When the (010) surface plane of ferroelectric orthorhombic HfO2 (t_film = 10.1 Å) is calculated with HSE06@PBE, the EA is 3.01 eV. Experimentally, HfO2 (phase not stated) has an electron affinity of 2.5 eV. We ran LAK on the (010) surface plane of Al2Ga3InSb6 [#8] (t_film = 19.7 Å) and found that its EA is 3.89 eV. We ran AM05 on the (110) surface plane of AlH4Li [#215] (t_film = 14.2 Å) and found that its EA is 3.20 eV. When the (110) surface plane of tetragonal InLiO2 (t_film = 7.7 Å) is calculated with HSE06@PBE, the EA is 3.57 eV. We ran r²SCAN on the (11-20) surface of MgZnSSe [P3m1] (12.1 Å film) and found that its EA is 3.29 eV. We ran HSE06@PBE on the (110) surface plane of alpha-cristobalite GaO4P (t_film = 9.9 Å) and found that its EA is 3.65 eV. When a sheet of WSeTe is calculated with HSE06@PBE (remark: doubtful), the EA is 3.45 eV. We ran RPBE on the (11-20) surface of Al2NP [R3m] (3.4 Å film) and found that its EA is 2.93 eV. When an isolated sheet of Ga3InSe4 [#8] (layer count 1) is calculated with HSE06@PBE (remark: doubtful), the EA is 3.80 eV. When the (11-20) surface plane of AlSb2Sc [#160] (t_film = 4.5 Å) is calculated with SCAN (remark: doubtful: the cells may differ in a second way, such as a distortion that only some of them made, so their differences needn't come from the stated change), the EA is 3.95 eV. When a neutral Te vacancy in a sheet of MoSTe (under +1% of biaxial strain in its plane, 36-atom cell) is calculated with HSE06 (remark: doubtful), the EA is 3.73 eV. When neutral Se on the S site (Se_{S}) (site 2 of 4) in a sheet of Hf3S4Se2 (27 atoms/cell) is calculated with MS2, the EA is 5.04 eV. We ran HSE03 on the (11-20) surface of B2PSb [P3m1] (8.7 Å film) and found that its EA is 4.32 eV. When the (10-10) surface of wurtzite MgTe [P63mc] (8.0 Å film) is calculated with PBE, the EA is 3.35 eV. We ran PBEsol on an isolated sheet of MgO8Sn6Zn (remark: doubtful) and found that its EA is 2.29 eV. When the (111) surface of fluorite CdF2 [Fm-3m] (15.6 Å film) is calculated with PBEsol, the EA is 5.21 eV. In the lab, CdF2 (fluorite, Fm-3m) shows an electron affinity of 4 eV (single crystal, photoemission yield). We ran r²SCAN on the (111) surface of CaF2 [Fm-3m] (6.2 Å film) and found that its EA is 0.94 eV. We ran PBEsol on the (10-10) surface plane of Cd3SSe2 [#164] (t_film = 6.8 Å) and found that its EA is 3.87 eV. When an isolated sheet of HfSe6SnZr [#8] (2L) is calculated with PBE+D3(BJ), the EA is 5.39 eV. We ran HSEsol on the (100) surface plane of AlAs3In2 [#119] (t_film = 10.5 Å) and found that its EA is 4.06 eV. We ran vdW-DF-cx on the (311) surface plane of antifluorite Li2O (t_film = 12.6 Å) and found that its EA is 1.37 eV. When the (010) surface plane of alumotantite (AlO4Ta) (t_film = 16.9 Å) is calculated with PBE, the EA is 3.71 eV. We ran HSE06 on a (110) film of InSb (about 14 Å thick) and found that its EA is 3.62 eV. When the (11-20) surface plane of AlBP2 [#156] (t_film = 7.0 Å) is calculated with HSE06@PBE, the EA is 3.75 eV. When the (11-20) surface plane of Li2NbO6Ta [#148] (t_film = 10.4 Å) is calculated with PBE (remark: doubtful: the cells may differ in a second way, such as a distortion that only some of them made, so their differences needn't come from the stated change), the EA is 3.57 eV. We ran PBE on the (11-20) surface plane of AsIn3PSb [#156] (t_film = 6.5 Å) and found that its EA is 4.49 eV. When the (10-11) surface plane of t-Te (t_film = 9.5 Å) is calculated with PBEsol+SOC, the EA is 4.45 eV. Measurements on Te (P3121) find an electron affinity of 4.6 eV. When the (010) surface plane of GeS2Sn [#8] (t_film = 7.9 Å) is calculated with HSE03, the EA is 3.67 eV. We ran LDA on the (010) surface plane of Mg4Se3Te [#8] (t_film = 6.4 Å) and found that its EA is 3.45 eV. We ran PBEsol on a (0001)-oriented film of O2Si (thickness t ≈ 7 Å) and found that its EA is 4.99 eV. When the (010) surface plane of Ge2Sb2Se5 [#8] (t_film = 11.2 Å) is calculated with PBEsol, the EA is 4.02 eV. When an isolated sheet of Se2SnZn [#160] (layer count 1) is calculated with HSE06 (remark: doubtful), the EA is 4.77 eV.